Simulation summary

CdHg3S3Te [P3m1]
functional: GGA-PBEsol
elastic constant C44: 11.18 GPa
Poisson's ratio (Hill): 0.381
polycrystalline longitudinal sound velocity: 3.182 km s⁻¹
transverse elastic wave velocity in the polycrystal: 1.397 km s⁻¹
ΘD (elastic): 155.6 K